otherwise H-terminated Si(110), reaction Si2Cl6(g) → Si2Cl5* + Cl* (dissociative adsorption) at two bonded surface atoms (bare Si and bare Si), in-plane supercell area of 1.25 nm² / rev-vdW-DF2//r2SCAN+rVV10 (remark: not checked against measurements) / initial-state adsorption energy ΔE_ads (negative if energetically favourable) -0.45 eV / reaction energy ΔE (separated reactants → product) -2.16 eV